dimanganese boride (010) surface (#70), 5.3 Å film by r2SCAN+rVV10 (remark: doubtful: the run may have ended in a false, metastable or unconverged electronic or spin state) → magnetic moment 1.7 μ_B/atom
Mn1 Nb2 Pd1 (110) surface (#123), 6.1 Å film by PBEsol → E_surf 2.3 J/m2
Ga1 Ge1 La1 (#156), copper atom occupying a gallium lattice site, 1 in 8 by MS0 (remark: doubtful: it includes the strain energy of another functional's geometry) → substitutional energy 0.0 eV
C3 Ta2 Ti1 V3 (#156) by r2SCAN → density of states within about 0.4 eV of the Fermi energy 0.553 states/eV per atom
N1 Zn1 Zr2 (11-20) surface (#166), 6.5 Å film by HSE06 → density of states within about 0.2 eV of the Fermi energy 0.532 states/eV per atom
Tl2HgGeBr6 (R3), In substituting for Tl (site 1 of 2), 1 in 6 by r2SCAN → calculated widest band gap in the vicinity of the Fermi level 0.804 eV, calculated energy of the lowest unoccupied state relative to the highest occupied state 0.804 eV
La1 O6 Sc2 Y1 (110) surface (#31), 9.3 Å film by r2SCAN → E_surf 1.9 J/m2
F4 Fr5 H1 (100) surface (#87), 9.7 Å film by HSE06 → calculated minimum direct energy gap 3.486 eV
Ag2 Al1 Cu1 (#10), neutral vacancy on the aluminum sublattice, 32-atom cell, from the pure elements by vdW-DF (remark: doubtful: it includes the strain energy of another functional's geometry) → E_form 0.7 eV
As1 Cl1 Te1 (#186), nanosheet, 1 layer by mBEEF (remark: doubtful) → electron affinity (EA) 5.6 eV
Cr5B2Ge (I4/mcm) by r2SCAN → unit cell dimension a 5.590 Å, c 10.49 Å
Rb2CuTaS4 (Fddd), (100) surface, 4.1 Å film by r2SCAN → calculated electronic band gap 0.0 eV
CeMo2CSi2 (P4/mmm), Al substituting for Si, 1 in 8 by PBEsol → density of states within about 0.4 eV of the Fermi energy 1.267 states/eV per atom
Li2NiO2 (P-3m1), (0001) surface, 9.9 Å film by PBEsol+U → E_surf 0.6 J/m2
Ag6 Au1 In2 (#12) by r2SCAN → volume per atom 18 A^3/atom
digallium pentatelluride (#87), ruthenium atom occupying a gallium lattice site, 1 in 8 by PBEsol+DMFT → largest local d moment surviving at long times in the paramagnet 0.459 μ_B, largest unscreened (instantaneous) d-shell local moment 1.424 μ_B
F2 I1 La1 (#166), neutral vacancy on the iodine sublattice, 32-atom cell by rVV10 → total spin magnetic moment of the cell 1 μ_B, highest spin magnetic moment among all atomic sites 0.105 μ_B
As3 Sc4 Se1 (#65), neutral vacancy on the selenium sublattice, 32-atom cell, from the pure elements by r2SCAN+D3(BJ)-ATM (remark: doubtful: it includes the strain energy of another functional's geometry) → E_form 4.7 eV
Mo2Mn2CrFe (C2/m) by WC → calculated electronic band gap 0.0 eV
Ga5P2AsSb2 (Imm2) by HSE06 → volume per atom 24 A^3/atom
Al6 Pt2 Ta1 Ti3 (#156) by PBEsol → density of states within about 0.4 eV of the Fermi energy 0.830 states/eV per atom, near-EF spin polarization -1.36 %, highest spin magnetic moment among all atomic sites 0.104 μ_B, Ta₂PtAl₃–Ti₂PtAl₃ mixing energy (P63/mmc endmembers as reference) 9.127 meV atom⁻¹
Nb2 Pd1 S4 Se2 (#12) by LDA (remark: doubtful: it includes the strain energy of another functional's geometry) → enthalpy of formation -0.9 eV atom⁻¹
Cu3 Ni2 Y2 (100) surface (#12), 4.4 Å film by LDA (remark: doubtful: it includes the strain energy of another functional's geometry) → E_surf 1.3 J/m2
Y4CSn2 (I4/mmm), (100) surface, 11.8 Å film by r2SCAN+rVV10 → vacuum work function 3.4 eV